| Compound | Theory | Highest phonon frequency [cm-1] | Highest longitudinal phonon frequency at gamma [cm-1] | Mean phonon frequency [cm-1] | Debye temperature of the mean phonon frequency [K] | Widest phonon gap [cm-1] | Zero point energy [meV/atom] |
|---|---|---|---|---|---|---|---|
| cubic Rb2MnF6 | r2SCAN+U | 673 | 670 | 261 | 500 | 165 | 48.5 |